cubic LiPtAl<sub>2</sub> (No. 225) by r2SCAN -> orbital-resolved DOS at E<sub>F</sub> for Pt 5d (eV⁻¹ per Pt atom) 0.13, orbital-resolved DOS at E<sub>F</sub> for Al 3p (eV⁻¹ per Al atom) 0.32
orthorhombic MnRh<sub>5</sub>Zn<sub>6</sub> (No. 71) by r2SCAN -> orbital-resolved DOS at E<sub>F</sub> for Mn 3d (eV⁻¹ per Mn atom) 0.17, orbital-resolved DOS at E<sub>F</sub> for Rh 4d (eV⁻¹ per Rh atom) 0.40, orbital-resolved DOS at E<sub>F</sub> for Zn 3d (eV⁻¹ per Zn atom) 0.013
monoclinic Sr<sub>2</sub>ZnGa<sub>2</sub> (No. 12) by r2SCAN -> orbital-resolved DOS at E<sub>F</sub> for Sr 4d (eV⁻¹ per Sr atom) 0.55, orbital-resolved DOS at E<sub>F</sub> for Zn 3d (eV⁻¹ per Zn atom) 0.011, orbital-resolved DOS at E<sub>F</sub> for Ga 4s (eV⁻¹ per Ga atom) 0.023, orbital-resolved DOS at E<sub>F</sub> for Ga 4p (eV⁻¹ per Ga atom) 0.72
orthorhombic La<sub>2</sub>Pd<sub>5</sub>Au<sub>5</sub> (No. 47) by r2SCAN -> orbital-resolved DOS at E<sub>F</sub> for La 5d (eV⁻¹ per La atom) 0.47, orbital-resolved DOS at E<sub>F</sub> for La 4f (eV⁻¹ per La atom) 0.058, orbital-resolved DOS at E<sub>F</sub> for Pd 4d (eV⁻¹ per Pd atom) 0.12, orbital-resolved DOS at E<sub>F</sub> for Au 5d (eV⁻¹ per Au atom) 0.069